DFT results

PBEsol run on Ti diffusion along the coincidence interface of Cu(111) with β-Si3N4(0001), matched at 9:1 surface cells, rotated by 0°, Si3N4 strained by -0.3% and -0.3% (remark: the same calculation in r2SCAN missed its lab check; an idealized interface; may depend on the cell's width) finished: activation energy in the easiest direction minus the bulk's = -0.41 eV, activation energy in the easiest direction minus the bulk's, plus the segregation energy = -1.14 eV
HSE06 run on diamond cubic Si (Fd-3m), Pt on Si's site next to S on Si's site, charge 0, spin 1, about C3v symmetry, nucleus: Pt with 3 Si at 2.32 to 2.33 Å and 1 S at 2.42 Å, part of the defect and with the most spin (remark: the ground state is unsure; sensitive to the k-mesh) finished: net spin on the atom (in its Voronoi cell) = 0.498 electrons, net s spin on the atom (in its PAW sphere) = -0.003 electrons, net p spin on the atom (in its PAW sphere) = 0.053 electrons, net d spin on the atom (in its PAW sphere) = 0.151 electrons
r2SCAN run on non-crystalline In–Ga–Zn oxide with [In]:[Ga]:[Zn] = 2:1:1, Zn atom (bonded to 4 O; to 5 O without the defect; 2.63 Å from the defect) at an O vacancy with one H 2.3 Å away (charge -1; as H on metal; the missing O was bonded to 1 In, 1 Ga and 1 Zn; the metals nearest to the vacant site are Ga at 1.6 Å, In at 1.8 Å, Zn at 2.6 Å, Zn at 2.9 Å and Ga at 3.4 Å) (remark: not checked against measurements; a learned potential made the glass; metals trap two of the electrons, and in HSE06 such forms are almost never as stable as charge +1; without the cell's charged background, about 0.2 eV higher per unit of positive charge; with the core hole its sign may differ) finished: initial-state Zn 1s binding-energy shift (relative to its element's mean in the defect-free film) = 0.12 eV, initial-state Zn 1s binding-energy shift (relative to the same atom without the defect) = 0.40 eV
HSE06 run on O vacancy with added S near the interface of monoclinic HfO₂(001) on amorphous SiO₂, interface 1, 0.7 Å deep in the monoclinic HfO₂ (remark: one site in one model; this method missed its lab check) finished: isotropic S-33 hyperfine coupling of the atom with the most spin (charge state +1) = 44.5 MHz